Calculated properties

Q: What does transition-state theory on RPBE//r2SCAN+rVV10 give for the reaction SbH3(g) → SbH2* + H* (dissociative adsorption; SbH2 goes to the Si atom and H to the Ge atom) at the two atoms of one dimer (bare Si and bare Ge) on bare Si(001)-2×1 surface (2.36 nm² simulation cell) (remark: r2SCAN+rVV10 missed its lab check on barriers; a lower path may exist)?
A: The log10 of the rate constant of crossing the barrier in s⁻¹ (from the adsorbed state, 800 °C) is 9.7 and the log10 of the rate constant of crossing the barrier in s⁻¹ (from the adsorbed state, 1000 °C) is 10.2.